Simulation summary

With r2SCAN+rVV10, we obtain for GaO (Imm2) a theoretical bandgap of 2.19 eV.
Calculations on YCa<sub>3</sub>Te<sub>4</sub> (Pm-3m) with DFT-LDA yield a formation energy of -1.64 eV atom⁻¹.
Calculations on Li<sub>2</sub>CsCl<sub>3</sub> (I4/mmm) with r2SCAN+rVV10 yield a net magnetic moment μ of 0.00 μ_B/atom.
With DFT (PBEsol), we obtain for MoP (P63/mmc) a mass density of 7.46 g/cm³ and a DOS at the Fermi level of 0.43 per eV per atom. In the lab, MoP (P-6m2) shows a density of 7.5 g/cm³.